DFT results

| crystal | system | method | remark | result |
|---|---|---|---|---|
| hydroxylated α-cristobalite SiO₂(101) (single silanols, 4.9 OH/nm²) | band of the skeletal bend at N bonded to two C and Hf (mixed with the torsion of CH3 bonded to N; Hf-N stretch of N bonded to two C and Hf; one mode per cell) at the reacting site after the step O-Hf(C5H5)(NMe2)2* → O-HfH(C5H5)(NMe2)* + MeN=CH2 (earlier: HfCp(NMe2)3 binds at O-H and loses NMe2 as HNMe2), in-plane cell area of 1.6 nm² | r²SCAN+rVV10 | such values missed their lab check in r2SCAN+rVV10; the product may have lower forms | ω_harm 333 cm-1; harmonic band position after H → D exchange 289 cm-1 |
| NH₃(a) → NH₂(a) + H(a) on the Mo(110) surface with a preadsorbed chlorine density of 5.3 atoms/nm² | in-plane cell area 1.12 nm² | harmonic transition-state theory on r²SCAN+rVV10//rev-vdW-DF2 | the same calculation in rev-vdW-DF2 missed its lab check on clean surfaces' barriers; the layer rearranges into a higher form than its reference, and a lower one may exist; any barrier to entering the layer is left out | log10(reaction probability per collision from the gas) at 300 °C, site blocking by the layer ignored -2.5 |